| compound | space group | method | calculated least direct gap [eV] |
|---|---|---|---|
| CrTiO5 | Cmc2_1, No. 36 | hybrid DFT (HSE06) | 3.12 |
| NaNi2MnO6 | C2, No. 5 | DFT (r2SCAN) | 0.73 |